According to GGA-PBEsol, Au2 Mg1 Sr1 [P4/mmm, no. 123] (in the CaMgAu2 lattice) (remark: doubtful) has an average electron speed at the Fermi level of 6.780 10⁵ m/s.

According to GGA-PBEsol, rutile vanadium dioxide (+1.5% (110) biaxial strain) has a mean density of states in a window of roughly ±0.2 eV centred on EF of 0.519 states/eV per atom, a spin polarization near the Fermi level of 92.13 %, a maximum local spin moment of 0.900 μB, an E(ε) − E(0) of 8.016 meV/atom and an average in-plane stress (tensile positive) of 8.579 GPa.

At the GGA-PBEsol level, B1 In1 N2 [P-4m2, no. 115] (under uniaxial strain of +3% in the [001] direction) shows an E(ε) − E(0) of 9.057 meV/atom and a uniaxial stress σ (positive in tension) of 10.22 GPa.

According to CHGNet 0.3.0 (machine-learned potential), In1 Pd1 [Pm-3m, no. 221] has an energy per atom referenced to the P213 structure of 23.84 meV/atom.

At the PET-OMat-S (machine-learned potential) level, Zr2Co3Al [R-3m] shows a compression modulus of 160 GPa.

At the BEEF-vdW level, Hf2SnBi3 [P-4m2] shows a mean density of states in a window of roughly ±0.4 eV centred on EF of 0.469 states/eV per atom.

At the HSE06 hybrid DFT level, As3 B2 In1 [Imm2, no. 44] (in the GaB2As3 lattice) shows a theoretical Eg^dir of 0.717 eV.

At the GGA-PBEsol level, SrCdSbH [P3m1] (remark: doubtful) shows a static dielectric constant of 21.

According to DFT-LDA, ordered Hf0.5Zr0.5TaSi [Fmm2, no. 42] has a ΔHf of -0.7 eV/atom.

At the DFT-LDA level, silicon carbide (SiC) [Imm2, no. 44] (-1.5% (001) biaxial strain) shows an E(ε) − E(0) of 8.207 meV/atom and an average in-plane stress (tensile positive) of -7.987 GPa.

At the r2SCAN meta-GGA level, Na3H2F [I4/mmm] shows a theoretical density of 1.905 g/cm³, a mean distance to the closest neighbouring atom of 2.332 Å and an avg. distance from Na to its 6 NNs of 2.356 Å.

According to DFT-LDA, C6 Li2 N6 Ru1 Zn1 [Fm-3m, no. 225] has a hole effective mass (harmonic mean over directions) of 2.027 mₑ.

At the HSE06 hybrid DFT level, ordered Co2Ga0.5Al0.5Sn [Pmmm, no. 47] (remark: doubtful) shows a ΔHf of -0.1 eV/atom.

At the r2SCAN+D3(BJ) level, Bi1 S1 Sb1 Se2 [C2/m, no. 12] shows a largest normal-mode wavenumber at the simulation cell's Brillouin-zone center of 254.2 cm⁻¹.

According to DFT-LDA, Ge1 Mn5 [P-3m1, no. 164] has a net magnetization of 0.2 μB/atom.

According to r2SCAN meta-GGA, Ta5Pb [Cmmm] has a ΔHf of 0.1 eV/atom.